| Crystal | Space group | Theory | Computed band-gap energy [eV] |
|---|---|---|---|
| triclinic GaAlB2As4 | P1 | PBEsol+D3(BJ) | 0.5 |
| orthorhombic CaNi2Pd2In6 | Amm2 | DFT-HSE06 | 0.0 |